According to RPBE//r²SCAN+rVV10, the etch step (*O)2SiF2 + SF4(g) → (*O)SiF3 + *OSF3 (SF4 breaking the Si-O back bond; once the site has reacted with 1 HF) on noncrystalline SiO2 surface with 4.1 OH per 100 Å² (Si site with initial bond lengths Si-F 1.57, 1.58 Å and Si-O 1.59, 1.61 Å, breaking the 1.61 Å bond, 1.45 nm² cell) (remark: not checked against measurements; one patch of a glass that a learned potential made; one site of one small amorphous model; the surface is metastable, as it has a lower form) has an adsorption energy before reaction (negative if bound) of 0.02 eV, a reaction energy (from the separated reactants to the product) of 0.29 eV and a reaction energy (from the separated reactants to the product, at the best site found) of -0.13 eV.

According to HSE, cobalt incorporated on the boron sublattice in c-BN (M_tot = 2 μ_B at q = 0, M_tot = 3 μ_B at q = -1) (remark: such energies were too low in their lab check) has a vertical emission energy if radiative (electron capture at charge 0) of 3.11 eV, a vertical photoionization energy (electron release from charge -1) of 4.17 eV, a vertical emission energy if radiative (hole capture at charge -1) of 1.62 eV and a vertical photoionization energy (hole release from charge 0) of 2.68 eV.

According to RPBE on r²SCAN+rVV10 geometries, (001)-oriented m-ZrO2 (P21/c) between two platinum (110) electrodes shorted to each other (8 cation monolayers, lattice of the polar phase, twofold axis a pointing along the polar phase's long axis, fcc Pt pseudomorphically strained to the film, abrupt interfaces, one domain) (remark: not checked against measurements; the electrode is strained by up to 5.3%; an electrode reconstructed; an electrode reconstructed in the reference capacitor) has an energy relative to the same capacitor with a polar film of -86 meV per formula unit and a part of the energy relative to the polar capacitor that comes from the two interfaces and the field of -0.14 J/m².

At the HSE level, a Si dangling bond (backed by two Si and one Ge, a centre of the Pb family) near the interface of SiO2 on Si0.5Ge0.5(001) strained to Si (0.9 Å into the Si0.5Ge0.5 from interface 1, total charge 0, reaction: Si-F + H2O → Si-OH + HF) (remark: one path at one site in one model; the reactants have a lower arrangement; not checked against measurements) shows an energy of the initial state relative to the neutral passivated site alone and H2O in the gas of 0.22 eV.

According to HSE, zinc incorporated on the titanium sublattice in tetragonal TiSrO3 (M_tot = 0 μ_B at q = 0, M_tot = 1 μ_B at q = -1) (remark: one charge is never the lowest (negative U); one vibration describes it poorly; depends on the cell's size; may include a distortion of the host itself; from an extrapolated curve; such values missed their lab check) has a Huang Rhys factor (charge 0, from the geometry of charge -1) of 54 and a Huang Rhys factor (charge -1, from the geometry of charge 0) of 150.

At the HSE06 ΔSCF on r²SCAN geometries level, an O atom (of a hydroxyl; neighbours Zn at 1.95 Å (which has 4 O), Zn at 1.97 Å (4 O), Zn at 2.03 Å (4 O); H at 1.028 Å; 1.03 Å from the defect) at interstitial H (charge +1; as a hydroxyl; nearest metals Zn at 2.3 Å, Zn at 2.4 Å, Zn at 2.6 Å, Zn at 2.6 Å and Zn at 2.6 Å) in amorphous indium zinc oxide with an atomic In:Zn ratio of 1:2 (remark: a learned potential made the glass; without the cell's charged background, about 0.2 eV higher per unit of positive charge) shows a core-level O 1s binding-energy shift (relative to its element's mean in the defect-free film) of 1.79 eV.

According to DD-r²SCAN, iridium incorporated on the gallium sublattice in GaN (lowest-energy configuration for each charge state) (remark: not checked against measurements) has a relaxation volume (charge 0) of 4.9 Å³, a slope of the formation energy with tensile biaxial strain in the (001) plane (charge 0) of -161 meV/%, a slope of the formation energy with tensile strain under uniaxial stress along [100] (charge 0, minimum over orientations) of -76 meV/% and a slope of the formation energy with tensile strain under uniaxial stress along [100] (charge 0, maximum over orientations) of -43 meV/%.

According to HSE06-D3(BJ)//r²SCAN+rVV10, the etch step F2(g) → F (on a further Ge) + F (on the site's neighbour Si and a further Ge), with the surface's Si-Ge parted (the first reaction of F2 near the Si-Si back bond of (*Si)2SiF2; once the site has reacted with 1 F2) on F/Si0.5Ge0.5(100)-(2×1) at a coverage of one F on each dimer atom (near the site: one Si that starts bonded to Si at 2.33, Ge at 2.39, Ge at 2.39 and Ge at 2.40 Å, 1.22 nm² cell) (remark: r2SCAN+rVV10 missed its lab check on barriers; another bond may react more easily; one random arrangement of the alloy) has an activation barrier (from the adsorbed state) of 0.11 eV, a transition-state energy (relative to the separated reactants) of 0.11 eV, a reverse barrier of 4.68 eV and an overall barrier (largest rise from any state to a later one) of 0.11 eV.